crystal	space group	case	method	remark	result
amorphous mixed oxide of indium, gallium and zinc in the atomic proportions 10:1:1	-	In atom (bonded to 5 O at 2.08 to 2.20 Å), defect-free quenched configuration #5	HSE06 on r2SCAN geometries	such values missed their lab check, which had only other elements; a learned potential made the glass	quadrupole coupling C_Q of ¹¹⁵In 272 MHz
GaInO$_{4}$Zn	P2/m, No. 10	Re$_{Ga}$ defect, Ga and Zn ordered in rows, charge +1, spin 3/2, about C1 symmetry, nucleus: Zn with 4 O at 1.95 to 1.98 Å, 3.52 Å from the atom with the most spin	hybrid DFT (HSE06)	the isotropic part lacks core polarization	isotropic ⁶⁷Zn hyperfine coupling a 9.03 MHz; axial ⁶⁷Zn hyperfine coupling b (A∥ = a + 2b) 0.50 MHz
the reaction H2O* → OH* + H* on Ru/Si-terminated CsCl-type RuSi(110) precovered with 13.4 O per nm²	-	0.97 nm² cell	harmonic transition-state theory on RPBE//rev-vdW-DF2	the layer has a lower arrangement that the search missed; the surface itself rearranges; the layer rearranges into a higher form than its reference, and a lower one may exist; may include a further rebuilding of the surface; any barrier to entering the layer is left out	log10 of the reaction probability per collision from the gas (300 °C, if the layer doesn't block it) -9.8
clean aluminum (111) surface	-	ordered monolayer of the phosphonic acid C11H25O3P (R-PO(OH)2 → RPO3H* + ½ H2, R = undecyl), 4.15 molecules/nm², 2 per cell	BEEF-vdW on rev-vdW-DF2 geometries	not checked against measurements	work function of the uncoated surface 4.27 eV
short-circuited CoSi$_{2}$/o-Hf$_{0.5}$Zr$_{0.5}$O$_{2}$/CoSi$_{2}$ heterostructure (polar Pca2_1 phase, Si-terminated electrodes, all layers (001)-oriented)	-	8 cation planes thick, ordered alloy, fluorite-type CoSi2 strained to fit the film, abrupt single-domain model, polarization counted from cubic fluorite, with 1/2 O removed and 1/2 F added for each outermost cation at its top interface, polarized toward the top interface	PBEsol with a finer k-mesh on r2SCAN+rVV10 geometries	not checked against measurements; the electrode is strained by up to 5.1%; includes any change in the interface's reconstruction	energy change from the stoichiometric interface (relative to O2 and F2 at 0 K, uncorrected) 0.41 eV per O replaced
wurtzite GaN	P63mc	Ag on Ga's site, charge 0, spin 1, about Cs symmetry, nucleus: Ag with 4 N at 2.13 to 2.18 Å, part of the defect, 2.18 Å from the atom with the most spin	r2SCAN on HSE06 geometries	transition-metal guests' couplings missed their lab check; the orbital term is left out, and may be large	axial ¹⁰⁷Ag hyperfine coupling b (A∥ = a + 2b) -5.75 MHz
SiO$_{2}$-on-Si(001) system compressed by 1.5% along both in-plane axes	-	added O atom (bonded to 2 Si at 1.62 to 1.65 Å with an angle of 131°; 0.1 Å into the Si from the interface) at interstitial O (charge 0; 0.1 Å into the Si from the interface) in a stack	HSE06 ΔSCF	atoms' shifts narrowly missed their lab check; one small model of the interface; includes this model's interface dipole	core-level O 1s binding-energy shift (relative to the mean line inside the amorphous SiO2 without the defect) -1.05 eV
single Br atom on free-standing 1H-MoS$_{2}$ (monolayer), O_S substitutional defect on the upper face	-	where it settles when brought in from above	RPBE-D3(0) on r2SCAN+rVV10 geometries	-	net spin moment 1 μB